BEEF-vdW run on ZrTaC2 (No. 99) finished: heat of formation = -0.78 eV atom⁻¹
PET-OMat-S (machine-learned potential) run on CdAl4As4Te (No. 160) finished: heat of formation = -0.42 eV atom⁻¹